Simulation summary

As measured, ZnTe (F-43m) has a = 6.103 Å (cubic). At the PBEsol level, ZnTe (space group F-43m) shows a lattice constant a of 6.068 Å. When Na2S (Fm-3m) is measured, a = 6.53 Å (fluorite, X-ray diffraction). At the B3LYP level, antifluorite Na2S shows a lattice constant a of 6.558 Å.